Calculated properties

| formula | system | functional | remark | result |
|---|---|---|---|---|
| elementary step cyclo[C(C(CH3)2)CHCHC(CH2)CHCH]* + O* -> cyclo[C(C(CH2)(CH3))CHCHC(CH2)CHCH]* + OH* on the Ru(0001) surface | - | harmonic transition-state theory on RPBE//rev-vdW-DF2 | the barrier may be too low, as DFT didn't follow the whole path | log10 of the site-normalized forward rate constant in s⁻¹ at unit coverages, 200 °C 1.5; log10 of the site-normalized forward rate constant in s⁻¹ at unit coverages, 300 °C 3.6; log10 of the site-normalized forward rate constant in s⁻¹ at unit coverages, 400 °C 5.0; log10(k_rev/s⁻¹) at 300 °C, per site at unit coverages 6.0 |
| reaction Mo(PhEt)2* → Mo(PhEt)* + PhEt* on Mo(110) precovered with 9.1 H per nm² | 1.75 nm² cell, PhEt: ethylbenzene | harmonic transition-state theory on rev-vdW-DF2 | this method missed its lab check on clean surfaces' barriers; the path may rise further; only an estimate, as no saddle converged; may be too fast, as any rise to the separated fragments isn't counted | log10 k_fwd (s⁻¹) at 200 °C -0.1; log10 k_fwd (s⁻¹) at 300 °C 2.1; log10 k_fwd (s⁻¹) at 400 °C 3.7 |
| rearrangement of surface-bound C6 from its cyclic to its open-chain isomer on the Rh (211) facet | chain-C6: a chain of bare carbon atoms, ring-C6: a ring of bare carbon atoms | harmonic transition-state theory on rev-vdW-DF2 | this method missed its lab check on barriers | log10 k_fwd (s⁻¹) at 200 °C 6.2; log10 k_fwd (s⁻¹) at 300 °C 7.5; log10 k_fwd (s⁻¹) at 400 °C 8.4; base-10 logarithm of the reverse reaction rate constant in s⁻¹ at 300 °C -5.5 |